Computed values

Formula; Symmetry; System; Method; Remark; Result
IrAl; Pm-3m; Re migration by the vacancy mechanism, on Ir's site, paired with a vacancy of Ir; optB86b-vdW on r2SCAN geometries; "not checked against measurements; an upper bound; activation energies built on it missed their lab check"; "migration barrier in all three dimensions 5.46 eV; highest saddle-point energy for solute jumps, relative to the most stable solute–vacancy pair 5.10 eV"
bare (-111) surface of monoclinic ZrO2; -; "surface Zr atom (bonded to 6 O and H; 1.1 Å below the adsorbate-free surface's top heavy atom) beside intact adsorbed SiH3(NiPr2), surface coverage 0.75 nm⁻²"; r2SCAN ΔSCF on r2SCAN+rVV10 geometries; "its lab check passed, but had no case like this; less sure for a transition metal in a compound"; "Zr 3d5/2 binding energy shift relative to the substrate peak 0.02 eV; initial-state part of BE(Zr 3d5/2) − BE(substrate Zr 3d5/2) 0.00 eV; final-state relaxation term in BE(Zr 3d5/2) − BE(substrate Zr 3d5/2) 0.02 eV"
zinc-blende GaAs; F-43m; Zn on Ga's site next to a vacancy of Ga, net spin 1 μB at charge -1 and 0 μB at charge -2; HISS; "the same atoms are lower as another defect; the spin is unsure; the pair isn't bound at some charges; from an extrapolated curve; such barriers missed their lab check, and real ones can be far lower"; classical activation energy for electron capture at charge -1, from the CC diagram 0.36 eV
the reactant complex of the gas-phase protolysis Nb(CH3)3Cl2 + N2H4 → Nb(NH2NH)(CH3)2Cl2 + CH4; -; singlet; ωB97X-D3(BJ); -; "length of the Nb–C bond that is cleaved in the reaction 2.23 Å; bond order (Mayer) of the Nb–C bond broken on going from reactants to products 0.99; length of the H–N bond that is cleaved in the reaction 1.01 Å; bond order (Mayer) of the H–N bond broken on going from reactants to products 0.93; d(Nb–N) for the bond formed by the reaction 2.27 Å; MBO(Nb–N) for the bond formed during the reaction 0.81"
amorphous HfO2 with a surface fluorine density of 6.7 nm⁻²; -; Cl atom (bonded to Hf of the surface) of reacted HCl (split into Cl (on Hf) and H (on O)), surface coverage 0.84 nm⁻²; r2SCAN ΔSCF on r2SCAN+rVV10 geometries; "not checked against measurements; one small patch, and a learned potential made the glass; the surface is metastable, as it has a lower form; other products may be lower"; "Cl 2p3/2 core-electron binding energy shift (ΔCEBE) relative to Cl bound to H in an isolated HCl molecule -4.04 eV; initial-state contribution to the Cl 2p3/2 core-level shift relative to Cl bonded to H in gas-phase HCl -1.53 eV; final-state contribution to the Cl 2p3/2 core-level shift relative to Cl bonded to H in gas-phase HCl -2.51 eV"
alpha-quartz SiO2; P3221; Al on Si's site next to Ga on Si's site, charge -1, spin 1/2, about C1 symmetry, nucleus: Si with 4 O at 1.58 to 1.63 Å, 3.67 Å from the atom with the most spin; PBEsol on HSE06 geometries; the isotropic part lacks core polarization; "²⁹Si isotropic hf coupling (A_xx + A_yy + A_zz)/3 2.26 MHz; b(²⁹Si) (A∥ = a + 2b) -0.30 MHz"
reaction SiH3CH3* → CH3* + SiH3* on Si-terminated MnP-type RhSi(011) (axes b < a < c) precovered with 10.1 F per nm²; -; surface cell area 1.58 nm²; rev-vdW-DF2; "this method missed its lab check on clean surfaces' barriers; the layer has a lower arrangement that the search missed; the saddle has no imaginary mode on a rigid slab; the surface itself rearranges; counts from the reactant's rearranged layer; the top may be too high, as its layer is in a higher form than the reactant's; may include a further rebuilding of the surface"; E_TS − E(gas-phase reactant) 1.02 eV
otherwise H-covered AlN(0001); -; "reaction OH* + H* → O* + H2(g) (elimination from an adsorbed fragment; the group's H leaves with the other site's H, and its O atom bonds to that site) at two neighbouring top atoms (Al-OH and Al-H), H on three top atoms in four, 1.00 nm² cell"; r2SCAN+rVV10; the surface rearranged as it relaxed; O-Al bond length of the newly formed bond in the product 1.87 Å
an As vacancy near the interface of pseudomorphic In0.5Al0.5As on In0.5Ga0.5As(001); -; 2.2 Å into the In0.5Al0.5As from interface 1, at a site bonded to 2 Al + 2 In; TASK; "one site in one model; a metastable level in HSE06; the same calculation in HSE06 missed its lab check"; "+1/0 trap level above the In0.5Ga0.5As valence band edge 0.79 eV; 0/-1 trap level above the In0.5Ga0.5As valence band edge 0.55 eV"
the reaction Co(CH2CHCH2)(CO)3* → Co(CH2CHCH)(CO)3* + H* on Si-terminated CoSi2(111) precovered with 8.1 H per nm²; -; 1.49 nm² cell; r2SCAN+rVV10//rev-vdW-DF2; "the same calculation in rev-vdW-DF2 missed its lab check on clean surfaces' barriers; the layer has a lower arrangement that the search missed; the barrier may be far too high, as the path may not begin at the reactant's lowest pose"; E_a from the adsorbed reactant 0.74 eV
(111) surface of CdF2; -; reaction Cd(NH3)* + 2 F* → Cd vacancy + CdF2(NH3)(g) at a top Cd atom (originally bonded to 7 F), 1.50 nm² surface cell; ωB97M-V//r2SCAN+rVV10; not checked against measurements; etch product desorption energy 4.93 eV
adsorbate-free W(110); -; "band of the C-O stretch of O bonded to C and two W (the lower in wavenumber of 2 such; one mode per cell) at the reacting site after the step Mo(CO)6 → Mo(CO)5* + CO*, cell area 1.1 nm²"; r2SCAN+rVV10; the product may have lower forms; "mean bond length ⟨r⟩ of the stretching bonds 1.393 Å; axial component of the bond's Cartesian interatomic force constant 20.5 eV/Å²; assigned motion's contribution to the vibrational band 79 %"
Al(N(CH3)2)3 + CH3 → Al(CH3NCH2)(N(CH3)2)2 + CH4 (gas-phase abstraction); -; -; ωB97X-D3(BJ); -; "reaction entropy change ΔS at 298 K and a pressure of 1 bar 13.4 J/(mol K); vibrational zero-point term in Δ_rH 3.2 kJ mol⁻¹"
adsorbate-free Ru(0001); -; "band of the rock of CH3 bonded to C (mixed with the twist of CH2 bonded to C and Zn; wag of CH2 bonded to C and Zn; the 4th highest in wavenumber of 4 such; 2 modes per cell) at the reacting site before the step ZnEt* → Zn* + Et* (earlier: ZnEt2 dissociates at its bond to Et), cell area 1.0 nm²"; PBEsol; not checked against measurements; integrated IR absorption intensity per cell, polarised along the surface normal 1.4 km/mol
a shorted capacitor of tetragonal (P4mm) PbTiO3 (001) between SrO-ended SrRuO3(001) electrodes; -; 17 cation planes thick, ending in TiO2, cubic perovskite SrRuO3 strained to fit the film, abrupt single-domain model, with Nb in place of all the outermost cations at its top interface, polarized away from the top interface, planes counted from the interface that the polarization points away from; r2SCAN+rVV10; not checked against measurements; "layer-projected DOS at the Fermi energy, cation layer 1 0.14 per eV per cation; layer-projected DOS at the Fermi energy, cation layer 2 0.00098 per eV per cation; layer-projected DOS at the Fermi energy, cation layer 3 0.00058 per eV per cation; layer-projected DOS at the Fermi energy, cation layer 4 6.7e-05 per eV per cation; layer-projected DOS at the Fermi energy, cation layer 5 0.0027 per eV per cation; layer-projected DOS at the Fermi energy, cation layer 6 0.00021 per eV per cation"
α-AlF3(01-12) with an added AlF3 monomer; -; ligand transfer F* + Hacac → acac* + HF, which hands acac to the added Al atom (originally bonded to 5 F), 1.92 nm² surface cell; RPBE//r2SCAN+rVV10; "r2SCAN+rVV10 missed its lab check on barriers; a higher saddle may lie on the way; a lower path may exist; the barrier may be largely the molecule's release from another site; the saddle may be that of another motion"; "energy of the transition state relative to the isolated reactants 0.50 eV; reverse barrier height referenced to the adsorbed products 0.48 eV"